FePO4 in Pna21
functional: r2SCAN+U
theoretical direct band gap: 3.19 eV

Sc$_2$TiO$_5$ in Cmc2$_1$
functional: r²SCAN
theoretical direct band gap: 3.75 eV

K2NaRhF6 in Fm-3m
functional: r²SCAN
theoretical direct band gap: 2.65 eV

α-Tb$_2$S$_3$
functional: r²SCAN
remark: 4f levels left out
theoretical direct band gap: 1.06 eV

ordered Hf$_{0.5}$Zr$_{0.5}$O$_2$ in I4$_1$/a
functional: r²SCAN
theoretical direct band gap: 4.91 eV
theoretical E$_g$ (with SOC): 4.87 eV

CuVF$_6$ in P-1
functional: r²SCAN
theoretical direct band gap: 0.59 eV

BaNb$_2$O$_4$ in Pbcm
functional: r²SCAN
theoretical direct band gap: 1.00 eV

alpha-Dy$_2$S$_3$
functional: r²SCAN
remark: 4f levels left out
theoretical direct band gap: 0.89 eV
measured: band gap = 1.77 eV (orthorhombic)

Li$_2$MnF$_5$ in C2/c
functional: r2SCAN+U
theoretical direct band gap: 2.37 eV

HgCd$_2$Se$_3$ in Cc
functional: r2SCAN+rVV10
theoretical direct band gap: 0.43 eV
theoretical E$_g$ (with SOC): 0.33 eV

Na$_2$PtC$_2$ in P-3m1
functional: r²SCAN
theoretical direct band gap: 0.51 eV
theoretical E$_g$ (with SOC): 0.15 eV

RhSeF in P3m1
functional: r2SCAN+rVV10
theoretical direct band gap: 1.81 eV

Ag2SiTe2Se in Cmc21
functional: r2SCAN+rVV10
theoretical direct band gap: 1.01 eV
theoretical E$_g$ (with SOC): 0.61 eV

Ba3In2O5Se in P4/mmm
functional: r²SCAN
theoretical direct band gap: 0.93 eV